compound & symmetry & system & functional & remark & result \\
\hline
BaBAsO5 & P3121, no. 152 & neutral B_{i}, supercell size: 24 atoms & DSH & - & calculated gap between filled and empty levels 4.143 eV; net spin moment of the cell 1 μB; largest spin moment on one atom 0.311 μB \\
cubic pyrochlore calcium pyrotantalate & - & Pt_{Ta}, site fraction 1/8 & PBEsol0 & doubtful: the k-mesh, or the interpolation on it, may be too coarse & calculated gap between filled and empty levels 0.186 eV \\
silver potassium carbonate & Pcca, no. 54 & neutral V_{C}, supercell size: 24 atoms & HSE06 hybrid DFT & - & calculated gap between filled and empty levels 1.343 eV; net spin moment of the cell 2 μB \\
calcium aluminum silicon nitride & P21, no. 4 & neutral V_{Si}, supercell size: 36 atoms & DD-r2SCANH & - & calculated gap between filled and empty levels 2.368 eV; net spin moment of the cell 4 μB; largest spin moment on one atom 0.598 μB \\
BaV3O8 & P21/m, no. 11 & - & HSE06 hybrid DFT & - & calculated gap between filled and empty levels 2.801 eV; largest spin moment on one atom 0.763 μB \\
In8PAs6Sb & Fmm2, no. 42 & - & r2SCAN meta-GGA & - & calculated gap between filled and empty levels 0.108 eV \\
Mn2CoAl & F-43m, no. 216 & Ga_{Mn} (next to 4 Co and 4 Mn), site fraction 1/16 & r2SCAN+rVV10 & - & calculated gap between filled and empty levels 0.000 eV \\
Cs2SeF4Cl2 & I4/m, no. 87 & S_{Cl}, site fraction 1/8 & PBE0 & - & calculated gap between filled and empty levels 2.370 eV; net spin moment of the cell 1 μB; largest spin moment on one atom 0.292 μB \\
MnHfAs2O8 & I-4m2, no. 119 & F_{O} (2-fold site), site fraction 1/24 & r2SCAN+rVV10 & not the ground state & calculated gap between filled and empty levels 0.199 eV \\
weberite-type Ag2CoAlF7 & - & neutral V_{F} (next to 1 Al), supercell size: 44 atoms & r2SCAN50 & - & calculated gap between filled and empty levels 3.495 eV; net spin moment of the cell 11 μB; largest spin moment on one atom 2.787 μB \\
Ag2In2STe3 & C2 & Bi substituting for S, 1 in 4 & DFT-LDA & - & calculated gap between filled and empty levels 0.000 eV \\
Ba3SnO & Imma, no. 74 & - & r2SCAN meta-GGA & - & calculated gap between filled and empty levels 0.000 eV \\
In2Ga4P3As3 & P-4m2, no. 115 & neutral P_{i}, supercell size: 24 atoms & DFT (PBEsol) & - & calculated gap between filled and empty levels 0.000 eV \\
SnGe6Se3Te4 & Cm, no. 8 & - & DFT (PBEsol) & - & calculated gap between filled and empty levels 0.193 eV \\
Sr2ZrTiO6 & C2/m, no. 12 & neutral V_{Sr}, supercell size: 30 atoms & DD-r2SCANH & - & calculated gap between filled and empty levels 0.000 eV; net spin moment of the cell 2 μB; largest spin moment on one atom 0.577 μB \\
wolframite-type magnesium molybdate & - & Si_{Mg}, with 12.5% silicon & DD-r2SCANH & - & calculated gap between filled and empty levels 2.418 eV; net spin moment of the cell 2 μB; largest spin moment on one atom 0.530 μB \\
Sb4Te3 & R-3m, no. 166 & Se_{Te} (site 1 of 3), with 16.7% selenium & HISS & - & calculated gap between filled and empty levels 0.180 eV \\
Sn2Pt3SSe9 & P3m1 & - & HSE06+D3(BJ) & - & calculated gap between filled and empty levels 0.000 eV \\
C3N & Cmmm, no. 65 & P_{C} (site 2 of 2), site fraction 1/24 & HSE06+D3(BJ) & doubtful: the cell isn't fully relaxed & calculated gap between filled and empty levels 0.000 eV \\
CuPN2 & I-42d & In substituting for Cu, 25% In & PBE0 & - & calculated gap between filled and empty levels 1.651 eV \\
SnGeSi14 & Cm, no. 8 & neutral Cu_{i}, supercell size: 48 atoms & r2SCAN meta-GGA & - & calculated gap between filled and empty levels 0.000 eV \\
PdSnS & P213, no. 198 & neutral V_{Sn}, supercell size: 24 atoms & HSE06 hybrid DFT & - & calculated gap between filled and empty levels 0.089 eV \\
diarsenic pentasulfide & Fdd2, no. 43 & Cl_{S} (next to 2 As), site fraction 1/30 & HSE06 hybrid DFT & - & calculated gap between filled and empty levels 1.770 eV; net spin moment of the cell 1 μB; largest spin moment on one atom 0.389 μB \\
MgHgSn2As4 & I-4 & In substituting for Sn (site 1 of 2), 1 in 8 & DFT (PBEsol) & - & calculated gap between filled and empty levels 0.000 eV \\